Computed values

trigonal SnPtS3Se in P3m1, #156, under biaxial strain of +0.8% in the (0001) plane | HSE06@PBE | calculated smallest direct gap 1.818 eV
rhombohedral ordered HgS0.8Se0.2 in R3m, #160 | PET-OMAD-S (machine-learned potential) | elastic constant C44 11.70 GPa